## W_Hf at the 180° domain wall on (100) in polar orthorhombic HfO<sub>2</sub> (space group Pca2_1), no sign change of the tetragonal X<sub>2</sub>⁻ mode, polar layers in register, net charge +2, defect at fractional position (0, 0, 0) of the nonpolar parent, wall area 51 Å² per defect, wall migration by the shift-inside path (O stays in its cation tetrahedron)
r²SCAN+rVV10 results
remark: not checked against measurements; depends on the cell's width
ΔE‡ for motion of the undefected domain wall, same area of wall: 0.308 eV